| compound | space group | system | theory | remark | result |
|---|---|---|---|---|---|
| amorphous oxide of In and Ga in the atomic ratio 1:1 | - | In atom (with a share of the trapped electrons; neighbours O at 2.10, 2.15, 2.19 and 2.30 Å; nearest metal In at 2.91 Å; 2.0 Å from the defect) at an O vacancy holding one H (charge -1; as H on metal; the missing O was bonded to 3 In and 1 Ga; nearest metals In at 2.0 Å, Ga at 2.1 Å, In at 2.2 Å, In at 2.4 Å and Ga at 3.2 Å) | LAK ΔSCF on r²SCAN geometries | not checked against measurements; a learned potential made the glass; it may ionize in a larger cell; metals trap two of the electrons, and in HSE06 such forms are almost never as stable as charge +1; without the cell's charged background, about 0.2 eV higher per unit of positive charge | In 3d core-level shift (CLS) from the mean In binding energy in the pristine film -1.06 eV |
| LuB2C | Pbam, No. 55 | r2SCAN-relaxed structure, c < a < b | DFT-HSE06 | - | mean Fermi velocity vF 7.39 ×10⁵ m/s |
| Zr at the (10-11)[1-210] symmetric tilt grain boundary in hcp Ru | - | one solute atom per 0.66 nm² | DFT-PBEsol | only its sign in r2SCAN was checked against measurements | Rice-Wang change in cleavage work per impurity atom (negative when embrittling), impurity at its minimum-energy site on either cleaved surface -1.08 eV |
| reaction Ti(CH2)(CH3)Cp2* → Ti(CH3)Cp2* + CH2* on Si-terminated C54-TiSi2(111) | - | - | rev-vdW-DF2 | - | Ti–C distance in the transition state, breaking bond 3.11 Å; ν‡ (magnitude of the imaginary frequency, fixed slab) 56 cm-1; net Bader charge of the adsorbate at the transition state -0.71 e; ΔZPE‡ (forward) -0.02 eV |